At the r²SCAN + T-matrix and Boltzmann transport level, carbon-site fluorine in 4H-silicon carbide (4H phase, 1×10²⁰ cm⁻³ of off-center F_C(h) in the +1 charge state, without electron-phonon scattering) (remark: this method missed its lab check on dopants that give free carriers; the defect's scattering is probably a little low) shows a mean phonon-defect scattering rate τ⁻¹ at 2 THz from the force-constant perturbation V_K alone of 0.88 ns⁻¹, a mean phonon-defect scattering rate τ⁻¹ at 3 THz from the force-constant perturbation V_K alone of 6.1 ns⁻¹, a mean phonon-defect scattering rate τ⁻¹ at 4 THz from the force-constant perturbation V_K alone of 35 ns⁻¹, a mean phonon-defect scattering rate τ⁻¹ at 6 THz from the force-constant perturbation V_K alone of 210 ns⁻¹, a mean phonon-defect scattering rate τ⁻¹ at 8 THz from the force-constant perturbation V_K alone of 110 ns⁻¹ and a mean phonon-defect scattering rate τ⁻¹ at 12 THz from the force-constant perturbation V_K alone of 95 ns⁻¹. According to HSE06 (partly with r²SCAN force constants) + T-matrix and Boltzmann transport, Bi on Zn's site in wurtzite ZnO [P63mc] (charge +1, no free-carrier scattering, 1e20 defects/cm³) (remark: the same calculation in r2SCAN missed its lab check on dopants that give free carriers; the defect's scattering is probably a little low; the longest shear waves are probably too slow) has a mean phonon-defect scattering rate τ⁻¹ at 0.5 THz from the force-constant perturbation V_K alone of 0.42 ns⁻¹ and a mean phonon-defect scattering rate τ⁻¹ at 1 THz from the force-constant perturbation V_K alone of 6.4 ns⁻¹. According to HSE06 (partly with r²SCAN force constants) + T-matrix and Boltzmann transport, gallium-site germanium in α-gallium oxide (+1 charge state, 1 × 10²⁰ defects per cm³, excluding phonon scattering by free carriers) (remark: the same calculation in r2SCAN missed its lab check on dopants that give free carriers; the defect's scattering is probably a little low) has a mean phonon-defect scattering rate τ⁻¹ at 1.5 THz from the force-constant perturbation V_K alone of 0.093 ns⁻¹, a mean phonon-defect scattering rate τ⁻¹ at 2 THz from the force-constant perturbation V_K alone of 0.46 ns⁻¹, a mean phonon-defect scattering rate τ⁻¹ at 3 THz from the force-constant perturbation V_K alone of 5.4 ns⁻¹, a mean phonon-defect scattering rate τ⁻¹ at 4 THz from the force-constant perturbation V_K alone of 23 ns⁻¹, a mean phonon-defect scattering rate τ⁻¹ at 6 THz from the force-constant perturbation V_K alone of 15 ns⁻¹ and a mean phonon-defect scattering rate τ⁻¹ at 8 THz from the force-constant perturbation V_K alone of 41 ns⁻¹. According to r²SCAN + T-matrix and Boltzmann transport, oxygen-site carbon in α-alumina (-2 charge state, 1 × 10²⁰ defects per cm³, excluding phonon scattering by free carriers) (remark: this method missed its lab check on dopants that give free carriers; the defect's scattering is probably a little low; the change in the bonds probably reaches beyond the atoms calculated) has a mean phonon-defect scattering rate τ⁻¹ at 2 THz from the force-constant perturbation V_K alone of 0.42 ns⁻¹, a mean phonon-defect scattering rate τ⁻¹ at 3 THz from the force-constant perturbation V_K alone of 2.1 ns⁻¹, a mean phonon-defect scattering rate τ⁻¹ at 4 THz from the force-constant perturbation V_K alone of 7.6 ns⁻¹, a mean phonon-defect scattering rate τ⁻¹ at 6 THz from the force-constant perturbation V_K alone of 110 ns⁻¹, a mean phonon-defect scattering rate τ⁻¹ at 8 THz from the force-constant perturbation V_K alone of 150 ns⁻¹ and a mean phonon-defect scattering rate τ⁻¹ at 12 THz from the force-constant perturbation V_K alone of 170 ns⁻¹. At the HSE06 (partly with r²SCAN force constants) + T-matrix and Boltzmann transport level, phosphorus-site sulfur in zincblende indium phosphide [No. 216] (+1 charge state, 1 × 10²⁰ defects per cm³, excluding phonon scattering by free carriers) (remark: the same calculation in r2SCAN missed its lab check on dopants that give free carriers; the defect's scattering is probably a little low) shows a mean phonon-defect scattering rate τ⁻¹ at 0.5 THz from the force-constant perturbation V_K alone of 0.0027 ns⁻¹, a mean phonon-defect scattering rate τ⁻¹ at 1 THz from the force-constant perturbation V_K alone of 0.090 ns⁻¹, a mean phonon-defect scattering rate τ⁻¹ at 1.5 THz from the force-constant perturbation V_K alone of 2.0 ns⁻¹, a mean phonon-defect scattering rate τ⁻¹ at 2 THz from the force-constant perturbation V_K alone of 12 ns⁻¹ and a mean phonon-defect scattering rate τ⁻¹ at 3 THz from the force-constant perturbation V_K alone of 4.0 ns⁻¹. At the PBEsol (partly with r²SCAN force constants) + T-matrix and Boltzmann transport level, indium-site phosphorus in c-indium oxide (In(C2) site, q = +2, without phonon-carrier scattering, n_def = 1e20 cm⁻³) (remark: the same calculation in r2SCAN missed its lab check on dopants that give free carriers; the defect's scattering is probably a little low) shows a mean phonon-defect scattering rate τ⁻¹ at 0.5 THz from the force-constant perturbation V_K alone of 0.38 ns⁻¹, a mean phonon-defect scattering rate τ⁻¹ at 1 THz from the force-constant perturbation V_K alone of 6.7 ns⁻¹, a mean phonon-defect scattering rate τ⁻¹ at 1.5 THz from the force-constant perturbation V_K alone of 49 ns⁻¹, a mean phonon-defect scattering rate τ⁻¹ at 2 THz from the force-constant perturbation V_K alone of 180 ns⁻¹, a mean phonon-defect scattering rate τ⁻¹ at 3 THz from the force-constant perturbation V_K alone of 170 ns⁻¹ and a mean phonon-defect scattering rate τ⁻¹ at 4 THz from the force-constant perturbation V_K alone of 150 ns⁻¹. According to HSE06 (partly with r²SCAN force constants) + T-matrix and Boltzmann transport, Ru on Ge's site in diamond-cubic Ge [Fd-3m] (neutral, 1e20 defects/cm³) (remark: the same calculation in r2SCAN missed its lab check; from a small supercell, whose images affect the defect strongly) has a mean phonon-defect scattering rate τ⁻¹ at 0.5 THz from the force-constant perturbation V_K alone of 0.0082 ns⁻¹, a mean phonon-defect scattering rate τ⁻¹ at 1 THz from the force-constant perturbation V_K alone of 0.16 ns⁻¹, a mean phonon-defect scattering rate τ⁻¹ at 1.5 THz from the force-constant perturbation V_K alone of 1.2 ns⁻¹, a mean phonon-defect scattering rate τ⁻¹ at 2 THz from the force-constant perturbation V_K alone of 20 ns⁻¹, a mean phonon-defect scattering rate τ⁻¹ at 3 THz from the force-constant perturbation V_K alone of 43 ns⁻¹ and a mean phonon-defect scattering rate τ⁻¹ at 4 THz from the force-constant perturbation V_K alone of 11 ns⁻¹. At the HSE06 (partly with r²SCAN force constants) + T-matrix and Boltzmann transport level, aluminum-site gallium in zincblende aluminum arsenide [No. 216] (with 1 × 10²⁰ cm⁻³ of charge-neutral defects) (remark: the same calculation in r2SCAN missed its lab check) shows a mean phonon-defect scattering rate τ⁻¹ at 0.5 THz from the force-constant perturbation V_K alone of 0.00011 ns⁻¹, a mean phonon-defect scattering rate τ⁻¹ at 1 THz from the force-constant perturbation V_K alone of 0.0023 ns⁻¹, a mean phonon-defect scattering rate τ⁻¹ at 1.5 THz from the force-constant perturbation V_K alone of 0.016 ns⁻¹, a mean phonon-defect scattering rate τ⁻¹ at 2 THz from the force-constant perturbation V_K alone of 0.076 ns⁻¹, a mean phonon-defect scattering rate τ⁻¹ at 3 THz from the force-constant perturbation V_K alone of 1.4 ns⁻¹ and a mean phonon-defect scattering rate τ⁻¹ at 4 THz from the force-constant perturbation V_K alone of 0.74 ns⁻¹.